Calculated properties

Q: What does PBEsol+D3(BJ) give for tetragonal Cu2Bi2O2SSe (P4mm, no. 99)?
A: The electron band mass is 0.23 mₑ.

Q: What does DFT (r2SCAN) give for orthorhombic K2PtS2 (Cmc2_1, no. 36)?
A: The maximum zone-centre vibrational frequency of the computational cell is 351.4 cm⁻¹.